Simulation summary

InGaZnO4 in a low-density amorphous state at 5.53 g/cm³, Ga atom (bonded to 4 O; 3.55 Å from the defect) at an O vacancy holding one H (charge -1; as H on metal; the missing O was bonded to 2 In and 1 Ga; nearest metals Ga at 2.0 Å, In at 2.6 Å, In at 2.9 Å, Ga at 2.9 Å and Zn at 3.3 Å) by HSE06 on r²SCAN geometries (remark: such values missed their lab check; a learned potential made the glass; metals trap two of the electrons, and in HSE06 such forms are almost never as stable as charge +1) → NQCC C_Q for Ga-71 22.7 MHz